Calculated properties

- OH-terminated α-cristobalite SiO2(101) bearing 4.9 single Si–OH groups per square nanometer, Si atom (in a molecule with no bond to the surface; bonded to 3 O and C) of intact adsorbed SiPh(OMe)3, θ = 0.61 nm⁻²: r2SCAN ΔSCF on r2SCAN+rVV10 geometries (remark: not checked against measurements) core-level Si 2p3/2 binding-energy shift (relative to Si bonded to 3 O and C in gaseous SiPh(OMe)3) 0.92 eV, initial-state part of the Si 2p3/2 shift (relative to Si bonded to 3 O and C in gaseous SiPh(OMe)3) 1.56 eV, final-state (screening) part of the Si 2p3/2 shift (relative to Si bonded to 3 O and C in gaseous SiPh(OMe)3) -0.64 eV